Simulation summary

optB88-vdW//rev-vdW-DF2 gives HI* → H* + I* on C2H5-precovered Ru(0001) (5.9 C2H5/nm²) (supercell area of 1.02 nm²) (remark: the same calculation in rev-vdW-DF2 missed its lab check on clean surfaces' barriers; the barrier may be too low, as DFT didn't follow the whole path) a forward barrier E_a,fwd, referenced to the adsorbed reactant of 0.09 eV, a reverse barrier referenced to the products adsorbed separately of 2.08 eV and a transition-state energy relative to the gas-phase reactant of -0.22 eV.
HSE06 (partly with r²SCAN force constants) + T-matrix and Boltzmann transport predicts that an arsenic atom occupying an oxygen lattice site in bromellite (BeO) (uncharged, 1 unpaired spin per defect, 1×10^20 defects per cm³, mean over directions) (remark: the same calculation in r2SCAN missed its lab check; leaves out scattering by the defect's spin or reorientation; from a small supercell, whose images affect the defect strongly) has a relative reduction in κ_ph (300 K) of 67 % and an additional thermal resistivity at room temperature of 5.2 m K/kW.
rev-vdW-DF2//r²SCAN+rVV10 predicts that the reaction O-H* + SiH2(NEt2)2 → O-SiH2(NEt2)* + HNEt2 (first ligand exchange) on hydroxylated m-HfO2(001) (7.6 bridging OH nm⁻²) (cell area 1.06 nm²) (remark: not checked against measurements) has an initial-state adsorption energy ΔE_ads (negative if energetically favourable) of -1.33 eV, an E(separated products) − E(separated reactants) of -0.73 eV, an energy of the separated products relative to the separated reactants for the best site identified of -1.09 eV, a reaction energy from isolated reactants to adsorbed products (before desorption) of -1.32 eV and an energy cost of releasing the product molecule from the surface into the gas phase of 0.59 eV.
harmonic transition-state theory on RPBE//rev-vdW-DF2 predicts that the decomposition of surface-bound SiHCl3 to surface-bound SiHCl2 and Cl on Si-terminated TaSi2(10-12) bearing an Cl precoverage of 7.9 per nm² (supercell area of 1.53 nm²) (remark: the layer has a lower arrangement that the search missed; the surface itself rearranges; counts from the reactant's rearranged layer; the top may be too high, as its layer is in a higher form than the reactant's; may include a further rebuilding of the surface; may be too fast, as any rise to the separated fragments isn't counted) has a log10 of the reactive sticking coefficient at 300 °C, neglecting site blocking by the layer of -31.7.
r²SCAN predicts that GaP (F-43m) with Ge on 1.56% of the Ga sites (3.9×10²⁰ cm⁻³) (periodic array of neutral dopants, at the undoped r2SCAN lattice, site symmetry -43m) (remark: not checked against measurements) has an average Ge nearest-neighbor distance of 2.390 Å, an off-centre displacement of germanium of 0.00 Å and a mean nearest-neighbour distance at the substitution site in the pristine host of 2.361 Å.
r²SCAN gives an In atom (bonded to 5 O; to 6 O without the defect; 3.78 Å from the defect) at interstitial H (charge +1; as a hydroxyl; nearest metals Zn at 2.4 Å, Zn at 2.5 Å, In at 2.6 Å, In at 2.9 Å and Zn at 2.9 Å) in amorphous indium-zinc oxide (1:3 In:Zn) (remark: not checked against measurements; a learned potential made the glass; includes a lasting rearrangement of the glass; without the cell's charged background, about 0.2 eV higher per unit of positive charge; with the core hole its sign may differ) an initial-state In 1s core-level binding energy shift relative to the In average in the defect-free film of -0.15 eV and an initial-state chemical shift of the In 1s XPS binding energy from the same atom's defect-free value of -0.12 eV.
r²SCAN+rVV10 gives an adsorbed rhenium cluster of 3 atoms on clean ZrN(100) (no chemical reaction with the support) (remark: this method missed its lab check; the program warned about an electronic state) a heaped or upright minus flat-lying energy difference of 0.85 eV.
r²SCAN on HSE06 geometries predicts that a substitutional technetium impurity in C (space group Fd-3m) (charge +1, spin 1, about Td symmetry, nucleus: Tc with 12 C at 1.84 to 2.58 Å, part of the defect and with the most spin) (remark: transition-metal guests' couplings missed their lab check; the orbital term is left out, and may be large) has a ⁹⁹Tc Fermi-contact hyperfine constant of -202 MHz and a technetium-99 anisotropic hyperfine coupling b (A∥ = a + 2b) of 0.00 MHz.
HISS predicts that a Ge vacancy near the GeO2/Ge(001) interface (depth 8.4 Å in Ge (interface 2), site coordinated by 4 Ge) (remark: one site in one model; not converged with the cell's size; the same calculation in HSE06 missed its lab check) has an effective Hubbard correlation energy U of the defect at charge 0 of 0.26 eV, an effective Hubbard correlation energy U of the defect at charge -1 of 0.23 eV, an effective Hubbard correlation energy U of the defect at charge -2 of 0.36 eV and an effective Hubbard correlation energy U of the defect at charge -3 of 0.36 eV.
HSE06 gives a Si vacancy near the SiO2/Si(111) interface (in Si, 4.9 Å from interface 1, site coordinated by 4 Si, E_F at the Si VBM, chemical potential referenced to Si) (remark: one site in one model; a nearby site is lower; a lower state of another sort isn't counted; not checked against measurements) a ΔH_f (q = +1) of 3.84 eV, a ΔH_f (q = 0) of 3.81 eV and a ΔH_f (q = -1) of 4.62 eV.
HSE06 gives N on O's site near the interface of monoclinic HfO2(001) on amorphous SiO2 (0.5 Å inside m-HfO2 from interface #2, site bound to 2 Hf plus 1 Si) (remark: one site in one model; a metastable level; involves a charge at which the stack's own anions bond to each other; this method missed its lab check) a (+2/0) charge transition level above the VBM of monoclinic HfO2 of 1.00 eV.
TASK on r²SCAN geometries gives ZnS in the cubic F-43m structure with 3.12% of the S atoms replaced by I (8.0×10²⁰ cm⁻³) (without spin-orbit coupling, periodic arrangement of neutral dopant atoms, undoped bulk r2SCAN cell dimensions) (remark: the same calculation in HSE06 missed its lab check; the mass is rough, as the band is strongly mixed; the sampled k-points may miss some valleys) an electron optical effective mass of 0.464 m_0 and an unscreened plasma frequency of 1.54 eV.